Calculated properties

Crystal & Symmetry & Case & Functional & Remark & Result \\
\hline
Ti4NbFe5 & P4/mmm & - & r2SCAN + SOC & - & MAE/V 0.064 MJ/m³; magnetocrystalline anisotropy energy 0.026 meV per magnetic atom \\
Li$_{2}$FeCrO$_{4}$ & P-1 & - & r2SCAN & - & Curie–Weiss temperature -228 K \\
roterbärite (BiCuPdSe$_{3}$) & - & Pd-on-Bi antisite defect & HSE06 & further charges may be stable & (0/+) donor level above the valence band 0.15 eV; (0/+) donor level below the conduction band 0.85 eV; (-/0) acceptor level above the valence band 0.79 eV; (-/0) acceptor level below the conduction band 0.21 eV \\
CrNi12Zn3 & P4/mmm & - & r2SCAN + SOC & - & MAE/V -0.19 MJ/m³; magnetocrystalline anisotropy energy -0.027 meV per magnetic atom \\
amorphous cobalt-hafnium-nickel-boron alloy (56 at.% Co, 10 at.% Hf, 6 at.% Ni and 28 at.% B) & - & - & r2SCAN & a learned potential made the glass; the density missed its lab check & mean coordination by solid-angle shells 11.820; mean bond length by solid-angle shells 2.421 Å \\
AgC6F5 & Cmcm & S on F's site, site 8g at 0.24 0.4 0.25 & r2SCAN+rVV10 with HSE06 band edges & - & (0/+) donor level above the valence band 0.12 eV \\
MnCuP & Pnma & - & r2SCAN + SOC & - & m$_{orb}$(Mn) for M ∥ b 0.004 μB; orbital moment per Mn atom (M ∥ a) 0.005 μB \\
La$_{2}$ScAs$_{2}$ & P4/mbm & - & r2SCAN & - & spin-wave exchange stiffness D 469 meV Å²; exchange constant A 0.93 pJ/m \\